| crystal | space group | system | theory | remark | result |
|---|---|---|---|---|---|
| boron arsenide | F-43m, No. 216 | CTB on (111), twinned by rotation, not reflection, normal strain −3%, stress held constant and its work counted, boundary recurring every 35 Å | HSE06 on r2SCAN geometries | not checked against measurements; a shift away from the gap comes only from the repetition | calculated decrease in band gap -0.029 eV; VBM shift relative to the perfect crystal -0.012 eV; conduction-band-edge shift with respect to the defect-free crystal, ΔE_CBM 0.017 eV |
| an As vacancy near the interface of Al2O3 on cation-terminated In0.5Ga0.5As(001) | - | 1.9 Å into the In0.5Ga0.5As from interface 2, the lower cation-terminated (001) face of In0.5Ga0.5As against Al2O3, at a site bonded to 2 Ga + 2 In | HSE06 hybrid DFT | one site in one model; the defect moves or rebonds away from this site | spin-only total magnetic moment of the supercell, charge state +3 0.00 μ_B; shortest In–In internuclear distance across the vacancy with defect charge q = +3 4.26 Å |
| indium phosphide | - | P vacancy defect (Vac_P), net spin moment: 0 μB for charge +3, 1 μB for charge +2 | HSE06 hybrid DFT | one charge is never the lowest (negative U); from an extrapolated curve; such barriers missed their lab check, and real ones can be far lower | electron capture barrier E_b (classical, CCD, initial charge state q = +3) 0.14 eV |
| gas-phase dissociative electron attachment e⁻ + SiMeBr → SiMe⁻ + Br | - | - | ωB97M-V//ωB97X-D3(BJ) | not checked against measurements | thermochemical threshold at 0 K 3.16 eV |
| freestanding (110)-oriented tetragonal Hf0.5Zr0.5O2 (P42/nmc) thin film with a thickness of 8 cation layers | - | 3.6 × 3.6 × 5.2 Å cell setting, Hf/Zr ordered in alternate layers, 2 O removed per 26 Å² of each surface and 2 F added per atom removed | r2SCAN+rVV10 | not checked against measurements; it may have no barrier to the lower form; only metastable | interlayer relaxation between cation layers 7 and 8 relative to the bulk (numbered from the surface with the higher vacuum level) 5.5 % |
| europium-doped Hf0.5Zr0.5O2, monoclinic P21/c polymorph, 18.8% cation-site substitution, 4.69% of O sites vacant as compensation | - | zero external stress, random alloy modelled by one Hf13Zr13Eu6O61 SQS | DFT (PBEsol) | - | direction-averaged clamped-strain static permittivity 19.0; minimum principal value of the static relative permittivity tensor at fixed strain 16.7; intermediate principal value of the clamped static dielectric tensor 19.6; highest principal static k value at fixed strain 20.7 |
| a-InGaZnO4 model prepared by cooling at 3 K/ps | - | O atom (bonded to 2 In, 1 Ga and 1 Zn; 3.52 Å from the defect) at interstitial H (charge -1; as H on metal; nearest metals In at 1.9 Å, In at 2.0 Å, Ga at 2.7 Å, Ga at 2.8 Å and Zn at 3.0 Å) | r2SCAN meta-GGA | not checked against measurements; a learned potential made the glass; usually not the lowest form at this charge; without the cell's charged background, about 0.2 eV higher per unit of positive charge; with the core hole its sign may differ | O 1s XPS binding energy shift (initial-state approximation) referenced to the mean of all O sites in the defect-free film -0.27 eV; initial-state O 1s core-level shift (CLS) from the same atom's binding energy in the pristine structure -0.19 eV |
| amorphous In-Ga-Zn oxide (In:Ga:Zn = 2:1:1) | - | In atom (neighbours O at 2.06, 2.07, 2.08, 2.13 and 2.50 Å; nearest metal Ga at 3.11 Å; 2.34 Å from the defect) at an O vacancy (charge +1; the missing O was bonded to 3 In and 1 Zn; nearest metals In at 2.0 Å, Zn at 2.1 Å, In at 2.3 Å, In at 2.3 Å and In at 3.7 Å) | LAK on r2SCAN geometries | not checked against measurements; a learned potential made the glass; it may ionize in a larger cell; the isotropic part lacks core polarization; this form is never the stable one in HSE06 | A_iso(¹¹⁵In) 245 MHz; smallest-magnitude principal value of the ¹¹⁵In hyperfine tensor 234 MHz; intermediate-magnitude principal value of the ¹¹⁵In hyperfine tensor 236 MHz; A_max(¹¹⁵In) (hyperfine principal value of largest magnitude) 265 MHz |